Zr3TaIn2C2 [P3m1] / DFT-HSE06 / elastic constant C33 247.6 GPa / elastic constant C44 97.80 GPa / ν (Hill average) 0.235 / longitudinal wave speed cL in a polycrystal 5.624 km s⁻¹ / isotropic aggregate VS 3.312 km s⁻¹ / θD from elastic constants 421.3 K